First-principles data

Q: What does r2SCAN ΔSCF on r2SCAN+rVV10 geometries give for an In atom (in C2H6In; bonded to 2 C, and to 2 O of the surface) of the adsorbed product of the step O-H* + InMe3 → O-InMe2* + CH4 on hydroxylated α-Al2O3(0001), with 15.3 bridging OH per nm² (coverage 0.73 per nm²) (remark: not checked against measurements; the product may have lower forms)?
A: The In 3d5/2 binding energy shift relative to In bonded to 3 C in gas-phase trimethylindium is -1.69 eV, the initial-state part of the In 3d5/2 shift (relative to In bonded to 3 C in gaseous InMe3) is -0.77 eV and the final-state (screening) part of the In 3d5/2 shift (relative to In bonded to 3 C in gaseous InMe3) is -0.92 eV.

Task: estimate the r2SCAN + a Boltzmann size-effect model result for Ti$_2$AlC MAX phase [P6$_3$/mmc, #194] (monocrystalline with (0001) top facet, current flow in the plane of that facet and normal to [11$\bar{2}$0], zero surface specularity) (remark: not checked against measurements; its bulk resistivity comes from a calculation that missed its lab check).
Answer: electrical resistivity at T = 295 K for a square cross-section interconnect line with 5 nm width 20.8 μΩ·cm, electrical resistivity at T = 295 K for a square cross-section interconnect line with 10 nm width 15.1 μΩ·cm and electrical resistivity at T = 295 K for a square cross-section interconnect line with 20 nm width 11.8 μΩ·cm

Q: What does r²SCAN give for an O atom (neighbours Zn at 2.14 Å (which has 4 O), In at 2.22 Å (5 O), In at 2.26 Å (6 O), In at 2.28 Å (6 O); 3.08 Å from the defect) at an O vacancy (charge +1; the missing O was bonded to 4 In; nearest metals In at 1.9 Å, In at 2.2 Å, In at 2.7 Å, In at 2.7 Å and Zn at 3.1 Å) in a-In-Zn-O (cation ratio In:Zn = 1:1) (remark: not checked against measurements; a learned potential made the glass; it may ionize in a larger cell; this form is never the stable one in HSE06)?
A: The isotropic ¹⁷O hyperfine constant a$_{iso}$ is -43.8 MHz, the ¹⁷O hyperfine tensor eigenvalue closest to zero is -35.2 MHz, the ¹⁷O HFC tensor principal value of intermediate magnitude is -35.3 MHz and the largest-magnitude principal value of the ¹⁷O hyperfine tensor is -61.1 MHz.

Task: estimate the r²SCAN result for Al vacancy in Ru2Al3 [I4/mmm] (site of multiplicity 4 and symmetry 4mm).
Answer: relaxation volume V$_{rel}$ calculated with a supercell of 125 lattice sites -6.2 Å^3

Task: estimate the ωB97M-V//r2SCAN+rVV10 with a CCSD(T) cluster correction result for the etch step (*Si)SiF3 + HF(g) → *SiH + SiF4(g) (HF breaking the last Si-Si back bond; once the site has reacted with 2 F2; Ge in place of one of the site's Si neighbours) on Si(100)-(2×1):F with one F on each dimer atom (surface unit cell of 1.18 nm²) (remark: not checked against measurements).
Answer: adsorption energy of the reactant in the initial state, negative when bound -0.30 eV, energy of reaction between the separated reactants and the separated products -1.44 eV, reaction energy from the separated reactants to the adsorbed products, before desorption -1.83 eV and desorption energy (E$_{des}$) of the gas-phase product 0.39 eV

Task: estimate the ωB97M-V//ωB97X-D3(BJ) result for gaseous IrF3(NH2)⁻ (anion of: amidotrifluoroiridium).
Answer: GS spin multiplicity 3

Q: What does RPBE ΔSCF on r2SCAN+rVV10 geometries give for a C atom (bonded to 3 H and Al, and to Ru of the surface; C-Al 2.11 Å, C-surface Ru 2.34 Å) of intact adsorbed AlMe3 on bare Ru(0001) (coverage 0.99 per nm²) (remark: not checked against measurements; at best metastable, as a reacted form is lower)?
A: The shift in C 1s binding energy from that of C bonded to 3 H and Al in gaseous trimethylaluminum (TMA), after adding the surface's pre-adsorption work function is -0.56 eV.

Task: estimate the collision-limit rate theory on CCSD(T)//ωB97X-D3(BJ) result for the gas-phase ligand exchange ScCl3 + SiH3N(CH3)2 → Sc(N(CH3)2)Cl2 + SiH3Cl (remark: not checked against measurements; no saddle was found, and the real rate may be far lower; the pair may be trapped as a complex).
Answer: log10 k$_∞$ at 100 °C (upper limit, k$_∞$ in cm³ molecule⁻¹ s⁻¹) -15.4, log10 k$_∞$ at 200 °C (upper limit, k$_∞$ in cm³ molecule⁻¹ s⁻¹) -14.2, log10 k$_∞$ at 300 °C (upper limit, k$_∞$ in cm³ molecule⁻¹ s⁻¹) -13.4 and log10 k$_∞$ at 400 °C (upper limit, k$_∞$ in cm³ molecule⁻¹ s⁻¹) -12.9

Task: estimate the rev-vdW-DF2 result for solid Ga(C5H10NOS)3 (C5H10NOS has SMILES CCN(CC)C(=O)[S-]) (molecular solid, P$\bar{1}$, 2 f.u. per primitive cell, assumed isostructural with the indium analogue) (remark: this method missed its lab check on differences between like compounds; this functional's sublimation energies depend on the pseudopotentials).
Answer: vibrationless sublimation energy Δ$_{sub}$E at 0 K 179.3 kJ/mol, sublimation enthalpy at 298 K from the static energy with a −2RT correction 174.3 kJ/mol, negative of the intermolecular contribution to the lattice energy (−U$_{inter}$) 200.6 kJ/mol and single-molecule energy change on optimisation in vacuo from the solid-state geometry -21.4 kJ/mol

Task: estimate the r2SCAN-D4//ωB97X-D3(BJ) result for the gas-phase ion-pair formation e⁻ + SiMe2(OEt) → SiMe(OEt)⁺ + CH3⁻ + e⁻ (remark: not checked against measurements).
Answer: 0 K thermochemical limit for the reaction 9.96 eV

Q: What does GGA-PBEsol give for monoclinic ZrO$_2$, space group P21/c, doped with yttrium (6.25% of cation sites) and containing 1.56% compensating oxygen vacancies (coherent with the (111) plane of the polar phase at +3% biaxial strain, in its own most stable orientation, one SQS supercell (Zr$_{30}$Y$_2$O$_{63}$)) (remark: not checked against measurements)?
A: The orientationally averaged static dielectric constant, clamped cell is 21.8, the ε$_⊥$ at constant strain (long axis ≈55°, twofold axis ≈55° to the film normal, normal within the obtuse monoclinic angle) is 21.7, the average ion-clamped dielectric constant ε$_∞$ is 5.33, the smallest principal component of the clamped static dielectric tensor is 18.1, the median principal value of the static relative permittivity tensor, constant strain is 23.0 and the ε$_{max}$^S (static, largest principal value) is 24.3.

Task: estimate the CCSD(T)//ωB97X-D3(BJ) result for the gas-phase dissociative ionization e⁻ + TeMeBr → TeMe + Br⁺ + 2 e⁻ (remark: not checked against measurements).
Answer: 0 K thermochemical limit for the reaction 13.79 eV

Task: estimate the r2SCAN-D4//ωB97X-D3(BJ) result for gas-phase negative ion formation via e⁻ + AlH$_2$Br → AlHBr + H⁻ (remark: not checked against measurements).
Answer: 0 K thermochemical limit for the reaction 2.67 eV

Q: What does r2SCAN-D4//ωB97X-D3(BJ) give for the gas-phase electron-impact dissociative ionization W(CO)$_2$ + e⁻ → CO⁺ + W(CO) + 2e⁻ (remark: not checked against measurements; a ground state's spin is unsure)?
A: The 0 K thermochemical limit for the reaction is 16.30 eV.

Q: What does r2SCAN+rVV10 give for the reaction P (adatom) + As (top layer) → P (top layer) + As (adatom) (incorporation of an adatom) on clean AlAs(110) (1.36 nm² cell)?
A: The d$_{avg}$(P–host) for the P adatom's bonds is 2.39 angstrom and the d$_{avg}$(P–host) for the bonds of top-layer P is 2.40 angstrom.

Q: What does CCSD(T)//ωB97X-D3(BJ) give for the gas-phase dissociative electron attachment e⁻ + TaCl2(OH) → TaCl(OH)⁻ + Cl (remark: not checked against measurements; a ground state's spin is unsure)?
A: The 0 K thermochemical limit for the reaction is 3.70 eV.

Q: What does LC-ωPBE-D3(BJ)/SMD//B3LYP-D4 with no outer waters and a literature proton hydration energy give for the formation of neutral [V(OH)$_3$(H$_2$O)$_3$] and H⁺ from the [V(OH)$_2$(H$_2$O)$_4$]⁺ cation in water (remark: the same calculation in ωB97M-V/SMD missed its lab check; the method's mean absolute error on like measurements is 4.1 log units)?
A: The pKa value at 25 °C is 9.6.

Task: estimate the transition-state theory on optB88-vdW//r2SCAN+rVV10 (no better than guessing on published processes) result for the initial uptake of bis(ethylcyclopentadienyl)ruthenium after the inhibitor N,N-dimethylaniline (100 Pa; a full layer wherever it stays) on bare TiN(100) surface relative to an amorphous Si$_3$N$_4$ surface with NH$_2$ and NH densities of 4.3 and 4.3 nm⁻² (precursor partial pressure 10 Pa) (remark: r2SCAN+rVV10 missed its lab check on sticking probabilities; first steps on ideal surfaces, not a film's selectivity; one patch of a glass that a learned potential made; the limits are for a further step that takes 1 s or no time; the slab has a lower form; this approach missed its lab check on selectivity).
Answer: lower bound of log10 of the TiN(100)-to-Si$_3$N$_4$ uptake-rate ratio at 150 °C 14.2, lower bound of log10 of the TiN(100)-to-Si$_3$N$_4$ uptake-rate ratio at 250 °C 11.6, lower bound of log10 of the TiN(100)-to-Si$_3$N$_4$ uptake-rate ratio at 350 °C 9.8, upper limit of log10 of the uptake rate on TiN(100) over that on Si$_3$N$_4$ at 150 °C 17.1, upper limit of log10 of the uptake rate on TiN(100) over that on Si$_3$N$_4$ at 250 °C 13.9 and upper limit of log10 of the uptake rate on TiN(100) over that on Si$_3$N$_4$ at 350 °C 11.8

Q: What does optB88-vdW//PBE0-D3(BJ) give for the gas-phase reaction CO2 → CO + O (remark: not checked against measurements)?
A: The 298 K enthalpy of reaction is 577.4 kJ/mol.

Task: estimate the r²SCAN result for a Ga atom (with a share of the trapped electrons; neighbours O at 1.83, 1.93 and 2.04 Å; nearest metal In at 2.81 Å; 1.52 Å from the defect) at an O vacancy (charge 0; the missing O was bonded to 1 In and 2 Ga; nearest metals Ga at 1.5 Å, In at 1.9 Å, Ga at 2.7 Å, Zn at 3.2 Å and Zn at 3.3 Å) in reduced-density amorphous InGaZnO$_4$ (ρ = 4.75 g cm⁻³) (remark: not checked against measurements; a learned potential made the glass; with the core hole its sign may differ).
Answer: Ga 1s binding energy shift in the initial-state approximation, relative to the Ga mean in the pristine film 0.11 eV and initial-state ΔBE(Ga 1s) vs. the same atom without the defect -0.02 eV

Task: estimate the RPBE result for a single Ru atom adsorbed on a two-monolayer pseudomorphic Ru film on Cu(111) (remark: the same calculation in r2SCAN+rVV10 missed its lab check on metal adatoms; the adatom is partly embedded, or the surface buckles under it; probably depends on the cell's size; functionals disagree on its spin; the added element's arrangement is assumed).
Answer: adsorption energy relative to the free atom (negative = bound) -5.046 eV

Q: What does HSE06 + Boltzmann transport with a constant mean free path give for Lu$_2$ReC$_2$ [Pnma, #62] (relaxed using the r2SCAN functional, b the shortest axis and c the longest) (remark: the same calculation in r2SCAN missed its lab check)?
A: The ordinary R$_H$ at 295 K (H ∥ a, low-field limit, negative if electron-like) is -2.29 ×10⁻¹⁰ m³/C, the normal Hall coefficient at 295 K (low field along b, negative for n-type conduction) is 14.0 ×10⁻¹⁰ m³/C, the low-field ordinary Hall coefficient R$_H$ at 295 K for B ∥ c is -0.928 ×10⁻¹⁰ m³/C and the 295 K ordinary Hall coeff. (low field, avg. over directions, − for electrons, + for holes) is 3.60 ×10⁻¹⁰ m³/C.

Q: What does LAK with a full core hole on r2SCAN geometries give for an O atom (neighbours Ga at 1.87 Å (which has 4 O), Zn at 1.90 Å (4 O), Zn at 1.96 Å (4 O), Zn at 1.98 Å (4 O)) in amorphous multicomponent oxide with In, Ga and Zn cations in a mole ratio of 1:3:2 (pristine structure from quench run 1, 1 eV line broadening, absolute energy scale set by the measured peak of ZnO) (remark: such values missed their lab check; a learned potential made the glass)?
A: The rising-edge energy at 0.25 Mb in the O K-edge absorption spectrum is 532.85 eV, the O K-edge XAS centroid (528–548 eV) is 539.31 eV, the energy position of peak 1 of 2 in the O K-edge X-ray absorption near-edge structure is 535.4 eV and the photon energy of O K-edge absorption peak 2 of 2 is 538.4 eV.

Task: estimate the detailed balance with unit sticking on optB88-vdW//rev-vdW-DF2 result for cyclo[CH(CH$_2$CH$_3$)CH$_2$CH$_2$CH$_2$CH$_2$CH$_2$]* on Mo(321) (remark: the same calculation in rev-vdW-DF2 missed its lab check on binding energies).
Answer: common logarithm of the desorption rate coefficient k$_{des}$ in s⁻¹ at 200 °C 6.5, common logarithm of the desorption rate coefficient k$_{des}$ in s⁻¹ at 300 °C 8.3 and common logarithm of the desorption rate coefficient k$_{des}$ in s⁻¹ at 400 °C 9.6